Computed values

rhombohedral ZnInGaO₄ (space group R3m, No. 160), point defect Alᵢ, modeled as ordered, net charge +3 per defect, ignoring phonon scattering by free carriers, mean over all directions by PBEsol (partly with r2SCAN force constants) + T-matrix and Boltzmann transport (remark: the same calculation in r2SCAN missed its lab check on dopants that give free carriers; the defect's scattering is probably a little low; the real, disordered material conducts heat much less well) => number density of defects degrading the 300 K lattice thermal conductivity by 10% 1.2e+19 cm^-3, number density of defects degrading the 300 K lattice thermal conductivity by 50% 2.1e+20 cm^-3
3C-SiC (space group F-43m, No. 216), point defect Ti_C, spin-1/2 defect with net charge +1, off-site Ti in a vacancy-interstitial-type geometry, free-carrier scattering omitted by HSE06 (partly with r2SCAN force constants) + T-matrix and Boltzmann transport (remark: the same calculation in r2SCAN missed its lab check on dopants that give free carriers; the defect's scattering is probably a little low; leaves out scattering by the defect's spin or reorientation; may not be converged in the phonon mesh; from a small supercell, whose images affect the defect strongly) => number density of defects degrading the 300 K lattice thermal conductivity by 10% 1.9e+18 cm^-3, number density of defects degrading the 300 K lattice thermal conductivity by 50% 3.5e+19 cm^-3
cubic ZnTe (space group F-43m, No. 216), point defect Sb_Te, charge state -1, free-carrier scattering neglected by PBEsol (partly with r2SCAN force constants) + T-matrix and Boltzmann transport (remark: the same calculation in r2SCAN missed its lab check on dopants that give free carriers; the defect's scattering is probably a little low; the change in the bonds probably reaches beyond the atoms calculated) => number density of defects degrading the 300 K lattice thermal conductivity by 10% 1.9e+20 cm^-3
tetragonal rutile SnO₂, point defect Co_Sn, neutral defect, S = 1/2, directionally averaged by r2SCAN + T-matrix and Boltzmann transport (remark: this method missed its lab check; leaves out scattering by the defect's spin or reorientation) => number density of defects degrading the 300 K lattice thermal conductivity by 10% 5.2e+19 cm^-3, number density of defects degrading the 300 K lattice thermal conductivity by 50% 8.7e+20 cm^-3